DFT results

| Crystal | Symmetry | Method | Remark | Result |
|---|---|---|---|---|
| HoGa3(BO3)4 | R32 | r2SCAN | - | electronic contribution to the dielectric constant 3.32; frequency of the softest optical mode at the Brillouin-zone center 36 cm^-1; highest zone-centre vibrational frequency including the LO shift 1443 cm^-1; average polar-mode frequency ⟨ω⟩ 55 cm^-1 |
| Li5Sn6 | Immm | r²SCAN+rVV10 | - | density ρ 5.45 g cm⁻³; energy relative to the most stable decomposition products 27 meV atom⁻¹; cohesive energy of the solid 2.91 eV per atom; density of states at the Fermi energy 0.34 per eV per atom |
| RbHTe | Pmc2_1 | r2SCAN | - | high-frequency dielectric constant ε_∞ (r2SCAN) 4.29 |
| copper antimony disulfide | Pnma | a calculation of effective masses (r²SCAN on HSE06+D3's structure, without spin-orbit coupling) | - | splitting between the spin-up and spin-down valence band maxima 0.00 eV |
| Mg2Ti3CN4 | R-3m | r2SCAN | - | slope of wavenumber versus pressure for the highest mode at the Brillouin zone centre 3.39 cm⁻¹ per GPa; Grüneisen constant of the highest-wavenumber vibration at the Brillouin zone centre 1.02; pressure slope dν/dP of the highest-wavenumber Raman band 3.46 cm⁻¹ per GPa; min. mode Gruneisen parameter at Γ (wavenumbers over 50 cm⁻¹) 1.01; bulk modulus B under hydrostatic conditions 224 GPa; highest Γ-point phonon frequency without LO–TO splitting 745 cm^-1 |
| YCoAl2 | Cmcm | PBE | - | calculated band gap 0.0 eV |
| Li4AgCl5 | I4/mmm | r²SCAN+rVV10 | - | total magnetic moment per atom 0.0 μB per atom |
| scandium oxyhydroxide | Pmn2_1 | r²SCAN, static, by perturbation theory | - | static powder SHG coefficient 3.26 pm/V; static-limit second-order nonlinear coefficient d for identical polarisations at the optimum orientation 5.14 pm/V |
| BaPt2 | P6/mmm | r²SCAN+rVV10 | - | atomic volume 25 Å3/atom |
| AgTe2 | Pa-3 | isotropic Eliashberg theory in PBEsol | - | superconducting transition temperature from isotropic Eliashberg theory 4.0 K |
| Ba4ZnTiTa2O12 | P4/mmm | r2SCAN | - | average electron effective mass 0.65 m₀ |
| Rh2Th3B2N3 | I4/mmm | r²SCAN, for the best-conducting or the mean polarisation | above a zero of ε1 at 1.36 eV that is too damped to count | energy of the first plasmon for the polarisation of highest conductivity or averaged over polarisations 15.06 eV |